When an O atom (neighbours In at 2.11 Å (which has 6 O), In at 2.12 Å (5 O), In at 2.25 Å (5 O), In at 2.26 Å (6 O)) in amorphous ternary oxide containing indium and gallium in a mole ratio of 3 to 1 (no defects, quench #1, broadening = 1 eV, energy calibrated to expt. ZnO peak) is calculated with r2SCAN with a full core hole (remark: such values missed their lab check; a learned potential made the glass), the O K-edge onset energy (σ = 0.25 Mb) is 531.46 eV, the center of mass of the O K-edge XAS spectrum between 528 and 548 eV is 538.43 eV, the energy of the 1st of 4 peaks in the oxygen K-edge X-ray absorption spectrum is 533.2 eV, the O K-edge absorption peak energy (2nd of 4 peaks) is 538.3 eV, the O K-edge XANES peak position (peak 3 of 4) is 541.5 eV and the location of the 4th of 4 maxima in the O K-edge absorption cross-section is 547.0 eV.
When layered hexagonal (held flat) AlN with Zn on 25% of the cation sites and W on 8.33% of the cation sites (stress-free, one quasi-random Al32Zn12W4N48 cell) is calculated with HSE06 on r2SCAN+rVV10 geometries (remark: this method missed its lab check; a structure wasn't relaxed in its final electronic state; an electronic state is unsure; a structure has almost no gap, so the k-mesh may be too coarse), the computed VBM–CBM gap (counting any defect levels) is 0.00 eV.
We ran transition-state theory on r2SCAN-D4//PBE0-D3(BJ) on the gas-phase reaction WOCl4 + NH3 → WOCl3(NH2) + HCl (remark: not checked against measurements; the barrier from the reactants' complex may be much higher) and found that its common logarithm of the pseudo-unimolecular rate constant in s⁻¹ at 200 °C with the co-reactant at 100 Pa is -3.2, its common logarithm of the pseudo-unimolecular rate constant in s⁻¹ at 300 °C with the co-reactant at 100 Pa is -2.1 and its common logarithm of the pseudo-unimolecular rate constant in s⁻¹ at 400 °C with the co-reactant at 100 Pa is -1.4.
We ran ωB97M-V//ωB97X-D3(BJ) on the process e⁻ + Ti(NH2)3 → Ti(NH2)2⁻ + NH2 (DEA, gas phase) (remark: not checked against measurements) and found that its reaction threshold energy from thermochemistry at 0 K is 3.65 eV.
When the Al adatom on the terminating Al layer of P6/mmm-phase Zr4Al3(0001) (ideal bulk truncation, energetically most favorable termination) is calculated with RPBE (remark: the same calculation in r2SCAN missed its lab check on pure metals' adatoms; may include the magnetism of the slab's underside; uses lower magnetic states in which it wasn't relaxed), the migration barrier is 0.54 eV and the Arrhenius activation energy for diffusion (formation + migration), stoichiometric material at 300 °C is 1.91 eV.
We ran rev-vdW-DF2 on Mo(s) formation from Mo(PF3)6(g) and 18 CH3CH(CH3)OH(g) with 18 CH3C(CH3)O(g), 6 PH3(g) and 18 HF(g) as by-products (remark: this method missed its lab check, putting depositions too far uphill) and found that its reaction energy without zero-point or thermal corrections is 24.67 eV, its ΔrG at 200 °C, pi = 1 bar for every gas is 3.34 eV, its ΔrG at 300 °C, pi = 1 bar for every gas is -0.42 eV and its ΔrG at 400 °C, pi = 1 bar for every gas is -4.18 eV.
When an O atom (neighbours Ga at 1.87 Å (which has 4 O), Ga at 1.88 Å (3 O), Ga at 2.05 Å (5 O); 3.03 Å from the defect) at an O vacancy (charge +1; the missing O was bonded to 2 Ga; nearest metals Ga at 1.7 Å, Ga at 1.9 Å, Ga at 2.6 Å, In at 3.3 Å and In at 3.6 Å) in amorphous ternary oxide containing indium and gallium in a mole ratio of 1 to 2 is calculated with LAK on r2SCAN geometries (remark: not checked against measurements; a learned potential made the glass; this form is never the stable one in HSE06), the Fermi contact coupling A_iso of ¹⁷O is -36.3 MHz, the ¹⁷O hyperfine coupling Axx (smallest-magnitude principal value) is -21.3 MHz, the intermediate-magnitude ¹⁷O A-tensor principal component is -21.8 MHz and the principal ¹⁷O HFCC (largest in magnitude) is -65.9 MHz.
We ran DFT (r2SCAN) on the nearest metal to an H on metal at an O vacancy holding two H (charge +2) in In2O3 (amorphous) (remark: such values missed their lab check, which had only other elements; a learned potential made the glass) and found that its average absolute ¹¹⁵In quadrupole coupling constant C_Q over 4 sites occupied by In is 235 MHz, its lowest absolute value of C_Q(¹¹⁵In) across 4 sites occupied by indium is 85 MHz, its magnitude of the ¹¹⁵In NQCC C_Q, highest of 4 In-occupied sites is 338 MHz and its SD (1σ) of abs(C_Q) for ¹¹⁵In over 4 In sites is 107 MHz.
We ran HSE06+rVV10 on r2SCAN+rVV10 geometries on one W atom on free-standing monolayer 1H-MoS2 with O in place of both S atoms of one column (remark: not checked against measurements) and found that its through-sheet diffusion barrier from where the atom lands is 3.39 eV.
When randomly placed Mo atoms on Al sites in Mo3Al (space group Pm-3n, no. 223) (defect-to-lattice-site ratio 3.1:100, corresponding to 12% of the aluminum positions) is calculated with r2SCAN on PBEsol geometries, the g(EF), electronic density of states per atom at the Fermi level is 0.46 states/(eV atom).
We ran LAK on Zr2CuSi4 (space group Cmcm, no. 63) (after r2SCAN structural relaxation, unit cell with c < a < b) and found that its ρ₀λ product along a (constant mean free path approximation) is 16.9 ×10⁻¹⁶ Ω m², its product of bulk resistivity and electron mean free path for current along b, with constant mean free path is 51.1 ×10⁻¹⁶ Ω m², its ρ₀λ product along c (constant mean free path approximation) is 20.5 ×10⁻¹⁶ Ω m² and its constant-mean-free-path ρλ (harmonic mean over the three principal axes) is 23.5 ×10⁻¹⁶ Ω m².
When the decomposition of adsorbed RuF to Ru and F adatoms on Ru(0001) precovered with 15.7 × 10¹⁴ Si atoms/cm² (1.02 nm² surface supercell) is calculated with rev-vdW-DF2 (remark: this method missed its lab check on clean surfaces' barriers; the barrier may be too high, as the path starts above the reactants' lowest state; the saddle has no imaginary mode on a rigid slab; the layer is metastable; an earlier saddle may be higher), the activation energy (Ea) relative to the adsorbed reactant state is 0.56 eV, the reverse activation barrier from the separately adsorbed products is 0.61 eV and the ΔETS relative to the clean surface (gas-phase reference for both) is -1.41 eV.
When HF + SiH2(OH)(GeH3) → SiH2F(OH) + GeH4 (in water) (1 mol dm⁻³ in pure water, undissociated forms, no explicit solvent) is calculated with DLPNO-CCSD(T)/CBS//B3LYP-D4 plus ωB97M-V/SMD solvation (remark: checked against only a few measurements; the continuum hydrates HF too weakly), the free energy of reaction ΔGr (T = 25 °C) is -132.5 kJ mol⁻¹.
We ran DFT (PBEsol) on perovskite SrTiO3 with 1 La for Sr and 1 Al for Ti in 4 formula units (lowest arrangement found, (111) film at -2% biaxial strain, space group P1, pseudocubic axes a ≤ b ≤ c) (remark: not checked against measurements; for one orientation of the dopants; omits the quantum motion that keeps real SrTiO3 non-polar; includes local shifts around the defects) and found that its site-averaged Ti polar displacement δa is 0.006 Å, its average polar displacement of Ti along b is 0.008 Å and its average polar displacement of Ti along c is 0.004 Å.
We ran DD-r2SCAN on an interstitial Hf atom (Hf_i) in diamond cubic Si (space group Fd-3m, no. 227) (charge-state-specific ground-state geometry) (remark: the spin is unsure) and found that its triply degenerate eigenvalue of the elastic dipole tensor (q = +1, EF = Ev, > 0 for dilatation of the crystal) is 8.6 eV.
When the transition state of the gas-phase silylation Ru(MeCp)2 + SiH4 → Ru(MeCp)(SiH3) + MeCpH (singlet path, step 2 of 2; MeCpH: 1-methylcyclopentadiene) is calculated with ωB97X-D3(BJ), the imaginary frequency magnitude is 770 cm-1, the additional inter-reactant Ru–H bond distance is 1.65 Å, the bond order (Mayer) of the additional Ru···H bonding interaction between the reactants is 0.50 and the Σq_Hirshfeld (atoms of reactant 1) is 0.21 e.
We ran r2SCAN+rVV10 on Ir on Pt's site beside a vacancy of Se in free-standing monolayer 1T-PtSe2 and found that its lowest-energy charge state for a mid-gap Fermi level is 0.00 e.
When the antipolar Pbca phase of HfO2 with Lu and Nb substituted on 3.12% and 3.12% of the cation sites, respectively (0 GPa, Hf30LuNbO64 quasirandom supercell, single configuration) is calculated with r2SCAN+rVV10, the effective coordination number (ECN) of Lu is 6.9, the mean interatomic distance from Lu to its bonded neighbors is 2.228 Å, the effective coordination number (ECN) of Hf is 6.8, the mean interatomic distance from Hf to its bonded neighbors is 2.133 Å, the effective coordination number (ECN) of Nb is 6.6 and the mean interatomic distance from Nb to its bonded neighbors is 2.050 Å.
When a Si dangling bond (backed by three Si) near the interface of Al2O3/SiO2 on Si(001) (0.5 Å into the Si from interface 1, the upper (001) face of Si against SiO2) is calculated with TASK (remark: one site in one model; shallow levels aren't counted), the stable charge state at the Si VBM is 0.00 e and the stable charge state at the Si CBM is -1 e.
When the gas-phase reaction Sn(iBu)Cl3 → SnCl3 + iBu is calculated with a collision-limit estimate on r2SCAN-D4//PBE0-D3(BJ) (remark: not checked against measurements), the log10 k∞ (s⁻¹), upper bound, 200 °C is -7.6, the log10 k∞ (s⁻¹), upper bound, 300 °C is -2.7 and the log10 k∞ (s⁻¹), upper bound, 400 °C is 0.7.
When a surface N atom (bonded to 2 H and Al, and to Si of the adsorbate; 0.1 Å above the adsorbate-free surface's top heavy atom) beside the adsorbed product of the step N-H* + SiH2Cl2 → N-SiH2Cl* + HCl on AlN(10-10), with one NH2 on each top Al and one H on each top N (coverage 1.08 per nm²) is calculated with r2SCAN+rVV10 (remark: the product may have lower forms), the nitrogen–hydrogen bond length is 1.02 Å, the nitrogen–aluminum bond length is 1.93 Å and the N–Si(ads) bond length is 2.00 Å.
We ran r2SCAN molecular dynamics on one impact of a neutral 6.8 eV Xe atom on clean Pt(111) (incident axis tilted 45° from the surface normal, two top-layer Pt atoms 1.84 and 1.91 Å off axis, slab T = 0 K, depth from the top host atom (+ below, − above)) (remark: one trajectory, not a mean) and found that its kinetic energy of the substrate at t = 113 fs is 0.31 eV, its kinetic energy of the substrate at t = 134.2 fs is 0.98 eV, its kinetic energy of the substrate at t = 189.1 fs is 1.11 eV, its kinetic energy of the substrate at t = 242.4 fs is 0.85 eV, its kinetic energy of the substrate at t = 295.2 fs is 0.89 eV and its kinetic energy of the substrate at t = 348.2 fs is 1.42 eV.
When interstitial Hf (Hf_i) in monoclinic HfO2 (charge -1, spin 1/2, about C1 symmetry, nucleus: O with 5 Hf at 2.12 to 2.30 Å, 2.19 Å from the atom with the most spin) is calculated with PBEsol on HSE06 geometries, the isotropic hyperfine parameter a for ¹⁷O is -14.1 MHz, the anisotropic part b of the ¹⁷O hyperfine interaction (A∥ = a_iso + 2b) is -0.62 MHz, the ¹⁷O CQ is 1.52 MHz and the local spin population from Voronoi analysis is 0.008 electrons.
When an O atom (bonded to 2 In and 1 Ga; 3.47 Å from the defect) at interstitial H (charge -1; as H on metal; nearest metals Ga at 1.5 Å, In at 1.9 Å, In at 3.1 Å, Ga at 3.2 Å and Ga at 3.2 Å) in amorphous ternary oxide containing indium and gallium in a mole ratio of 1 to 1 is calculated with DFT (r2SCAN) (remark: not checked against measurements; a learned potential made the glass; usually not the lowest form at this charge; without the cell's charged background, about 0.2 eV higher per unit of positive charge; with the core hole its sign may differ), the O 1s XPS binding energy shift (initial-state approximation) referenced to the mean of all O sites in the defect-free film is -0.64 eV and the O 1s BE shift (initial state only, same atom, defective minus pristine) is -0.17 eV.